Simulation summary

We ran PBEsol (partly with r²SCAN force constants) + T-matrix and Boltzmann transport on a Gd-on-Ga substitution in gallium(III) nitride (1 × 10²⁰ neutral defects per cubic centimeter) (remark: the same calculation in r2SCAN missed its lab check; from a small supercell, whose images affect the defect strongly) and found that its κL (⊥ c, 300 K) is 94.3 W/m-K and its phonon thermal conductivity parallel to the c-axis at T = 300 K is 90.2 W/m-K.
We ran r²SCAN + T-matrix and Boltzmann transport on a Nb-on-Si substitution in β-trisilicon tetranitride (+1 charge state, excluding phonon scattering by free carriers, isotropic average) (remark: this method missed its lab check on dopants that give free carriers; the defect's scattering is probably a little low; may not be converged in the phonon mesh; rough, as it's largely extrapolated to long waves; this method makes the pure crystal's conductivity far too high) and found that its phonon thermal conductivity at 300 K and a defect density of 1 × 10²¹ cm⁻³ is 27.2 W/m-K.
We ran HSE06 (partly with r²SCAN force constants) + T-matrix and Boltzmann transport on a P-on-N substitution in aluminium nitride (defect charge +1, spin moment 1 μB, n_def = 1×10²⁰ cm⁻³, scattering by free carriers excluded, direction-averaged) (remark: the same calculation in r2SCAN missed its lab check on dopants that give free carriers; the defect's scattering is probably a little low; leaves out scattering by the defect's spin or reorientation) and found that its κ_lat at 300 K with the defect modeled as a pure force-constant perturbation is 133 W/m-K.
We ran r²SCAN + T-matrix and Boltzmann transport on a Nb-on-C substitution in 3C-carborundum (F-43m, #216) (charge state +3, off-site Nb (interstitial–vacancy-like), free-carrier scattering neglected, defect concentration 1×10²⁰ cm⁻³) (remark: this method missed its lab check on dopants that give free carriers; the defect's scattering is probably a little low; may not be converged in the phonon mesh) and found that its kL (T = 300 K, boundary scattering length 20 nm) is 23.4 W/m-K, its kL (T = 300 K, boundary scattering length 100 nm) is 41.4 W/m-K and its kL (T = 300 K, boundary scattering length 1000 nm) is 62.5 W/m-K.
We ran HSE06 (partly with r²SCAN force constants) + T-matrix and Boltzmann transport on an As-on-Zn substitution in IGZO (R3m, #160) (ordered structure, charge state +3, phonon-carrier scattering neglected, directionally averaged) (remark: the same calculation in r2SCAN missed its lab check on dopants that give free carriers; the defect's scattering is probably a little low; the real, disordered material conducts heat much less well) and found that its kL (300 K, defect conc. 1e17 cm⁻³) is 25.4 W/m-K, its kL (300 K, defect conc. 1e18 cm⁻³) is 25.2 W/m-K, its lattice thermal conductivity at 300 K for a defect concentration of 1 × 10¹⁹ cm⁻³ is 23.5 W/m-K, its phonon thermal conductivity at 300 K and a defect density of 1 × 10²⁰ cm⁻³ is 17.2 W/m-K and its phonon thermal conductivity at 300 K and a defect density of 1 × 10²¹ cm⁻³ is 8.99 W/m-K.
When a H interstitial in gallium(III) arsenide (defects of charge -1, ignoring scattering from mobile carriers) is calculated with r²SCAN + T-matrix and Boltzmann transport (remark: this method missed its lab check on dopants that give free carriers; the defect's scattering is probably a little low), the kL (300 K, defect conc. 1e17 cm⁻³) is 42.5 W/m-K, the kL (300 K, defect conc. 1e18 cm⁻³) is 41.9 W/m-K, the lattice thermal conductivity at 300 K for a defect concentration of 1 × 10¹⁹ cm⁻³ is 37.5 W/m-K, the phonon thermal conductivity at 300 K and a defect density of 1 × 10²⁰ cm⁻³ is 23.7 W/m-K and the phonon thermal conductivity at 300 K and a defect density of 1 × 10²¹ cm⁻³ is 9.99 W/m-K.
When a N-on-O substitution in wurtzite beryllia (defect charge -1, conc. 1E20 cm-3, w/o free-carrier scattering, directional avg.) is calculated with r²SCAN + T-matrix and Boltzmann transport (remark: this method missed its lab check on dopants that give free carriers; the defect's scattering is probably a little low; the change in the bonds probably reaches beyond the atoms calculated), the kL (T = 300 K, boundary scattering length 20 nm) is 51.7 W/m-K, the kL (T = 300 K, boundary scattering length 100 nm) is 136 W/m-K and the kL (T = 300 K, boundary scattering length 1000 nm) is 244 W/m-K.
When a Cd-on-Zn substitution in zinc telluride (1 × 10²⁰ neutral defects per cubic centimeter) is calculated with HSE06 (partly with r²SCAN force constants) + T-matrix and Boltzmann transport (remark: the same calculation in r2SCAN missed its lab check; a lower structure may have been missed; this charge state may not be the stable one), the kL (T = 300 K, boundary scattering length 20 nm) is 2.64 W/m-K, the kL (T = 300 K, boundary scattering length 100 nm) is 5.40 W/m-K and the kL (T = 300 K, boundary scattering length 1000 nm) is 10.4 W/m-K.